When bis(ethylcyclopentadienyl)ruthenium adsorbed on a full inhibitor layer of chlorotrimethylsilane (bound by SiMe3Cl → SiC3H8Cl* + ½ H2; 2.5 per nm²) on bare Ru(0001) (1.57 nm² cell) is calculated with r2SCAN+rVV10, the minimum interatomic distance between H of the adsorbed molecule and Cl of the inhibitor layer is 2.74 Å, the elevation of the precursor's Ru above the highest non-hydrogen atom of the undisturbed layer is 2.5 Å and the q_Bader of the adsorbed molecule is 0.00 e.